Computed values

We ran DFT-PBE on SnGeSi6 (space group P-42m, no. 111) (+2.25% [110] uniaxial strain, lateral dimensions fixed) and found that its average nearest-neighbor distance is 2.436 Å, its shortest center-to-vertex distance in the Ge coordination polyhedron is 2.450 Å and its longest Ge bond length in the first coordination shell is 2.467 Å.

When CuAu-ordered InGaSb2 (space group P-4m2) (+2% uniaxial strain along [110], other dimensions held) is calculated with DFT-PBEsol, the average nearest-neighbor distance is 2.726 Å, the shortest center-to-vertex distance in the Sb coordination polyhedron is 2.695 Å and the longest Sb bond length in the first coordination shell is 2.818 Å.

We ran DFT-PBE on MgEu (space group Pm-3m, no. 221) (-3% [001] uniaxial strain, lateral dimensions fixed) and found that its average nearest-neighbor distance is 3.430 Å, its shortest center-to-vertex distance in the Mg coordination polyhedron is 3.430 Å and its longest Mg bond length in the first coordination shell is 3.430 Å.

We ran DFT-PBEsol on GaScN2 (space group P-6m2, no. 187) (same cell size and shape as GaAlN2) and found that its average nearest-neighbor distance is 1.908 Å and its avg. NN distance at the Sc site (3 neighbors) is 1.908 Å.

When Fe2BiAsO6 (space group R3, no. 146) (+3% biaxial (0001) strain at constant perpendicular cell length) is calculated with DFT-PBEsol, the average nearest-neighbor distance is 1.918 Å, the shortest center-to-vertex distance in the Bi coordination polyhedron is 2.259 Å and the longest Bi bond length in the first coordination shell is 2.700 Å.

When BST50 (space group P4/mmm, no. 123) (+3% biaxial (001) strain at constant perpendicular cell length) is calculated with DFT-PBEsol, the average nearest-neighbor distance is 2.165 Å, the shortest center-to-vertex distance in the O coordination polyhedron is 1.969 Å and the longest O bond length in the first coordination shell is 2.031 Å.

When Al7N2P3As2 (space group Imm2, no. 44) (same cell size and shape as Ga7N2P3As2) is calculated with DFT-PBEsol, the average nearest-neighbor distance is 2.226 Å and the mean first-shell distance at the Al site is 2.244 Å.

We ran DFT-PBE on a two-dimensional crystal of MoSSe (ε_biax = +2% in plane) and found that its average nearest-neighbor distance is 2.474 Å, its vertical height h between the lowest and highest atoms is 3.191 Å, its shortest center-to-vertex distance in the S coordination polyhedron is 2.437 Å and its longest S bond length in the first coordination shell is 2.437 Å.

We ran DFT-PBEsol on Ta5W5N12 (space group P321, no. 150) (under +1.5% shear between [11-20] and [1-100]) and found that its average nearest-neighbor distance is 2.090 Å, its shortest center-to-vertex distance in the W coordination polyhedron is 2.071 Å and its longest W bond length in the first coordination shell is 2.248 Å.

When Si8CGe7 (space group C2, no. 5) (+1.5% biaxial (001) strain at constant perpendicular cell length) is calculated with DFT-r2SCAN, the average nearest-neighbor distance is 2.263 Å, the shortest center-to-vertex distance in the Si coordination polyhedron is 1.987 Å and the longest Si bond length in the first coordination shell is 2.440 Å.

When YSc2In2N5 (space group R3m, no. 160) (+2% biaxial (0001) strain at constant perpendicular cell length) is calculated with DFT-PBEsol, the average nearest-neighbor distance is 2.320 Å, the shortest center-to-vertex distance in the Sc coordination polyhedron is 2.278 Å and the longest Sc bond length in the first coordination shell is 2.337 Å.

When LaY3N4 (space group Cmmm, no. 65) (+2% biaxial (001) strain at constant perpendicular cell length) is calculated with DFT-PBEsol, the average nearest-neighbor distance is 2.488 Å, the shortest center-to-vertex distance in the N coordination polyhedron is 2.451 Å and the longest N bond length in the first coordination shell is 2.571 Å.

When Hg2SbBr (space group P3m1, no. 156) (same cell size and shape as Hg2BiBr) is calculated with DFT-PBE, the average nearest-neighbor distance is 2.913 Å and the avg. NN distance at the Sb site (6 neighbors) is 3.024 Å.

We ran PBE+D3(BJ) on WMoS2Se2 (space group Pm) (+3% biaxial strain in the (001) plane, other dimensions held) and found that its average nearest-neighbor distance is 2.467 Å, its shortest center-to-vertex distance in the Mo coordination polyhedron is 2.416 Å and its longest Mo bond length in the first coordination shell is 2.547 Å.

We ran DFT-PBE on rock-salt scandium mononitride (space group Fm-3m, no. 225) (same cell size and shape as HfN) and found that its average nearest-neighbor distance is 2.272 Å and its avg. NN distance at the Sc site (6 neighbors) is 2.272 Å.

We ran DFT-PBE on In3AuSn (space group Cm, no. 8) (same cell size and shape as In3CuSn) and found that its average nearest-neighbor distance is 3.010 Å and its avg. NN distance at the Au site (6 neighbors) is 2.859 Å.